Simulation summary

ZrN in Fm-3m, uniaxial tension along [100] superimposed on a constant hydrostatic pressure of 8 GPa, other stress components relaxed, stress and strain relative to the hydrostatic state | r2SCAN | lowest phonon frequency at 7.5% tensile strain (small-supercell wavevectors, translational modes excluded, negative if imaginary) 2.53 THz
β-Ga2O3 in C2/m, potassium replacing gallium (KGa), 6-fold O-coordinated Ga site, mean distance 2.00 Å, total magnetic moment 0 μB for q = 0 and 1 μB for q = -1 | DD-r2SCAN (remark: a lower electronic state was found; one charge is never the lowest (negative U); one vibration describes it poorly; the host also self-traps holes; from an extrapolated curve; such barriers missed their lab check, and real ones can be far lower) | Marcus hole-capture barrier, q = -1 0.21 eV
Ta(110) with 7.3 F per nm² on its terrace, etch step *TaOF + *F → TaOF2(g) (the Ta is an adatom, and takes F from the terrace), 1.23 nm² cell | RPBE//r2SCAN+rVV10 (remark: not checked against measurements; the open-shell product is less sure) | reaction energy including product desorption 3.15 eV | desorption energy of the gaseous reaction product 2.97 eV
MoO2* → MoO* + O* on the Si-terminated Mo5Si3(110) surface | RPBE//rev-vdW-DF2 (remark: this method puts whole depositions too far uphill) | surface reaction energy ΔE, each adsorbate in its own cell -0.27 eV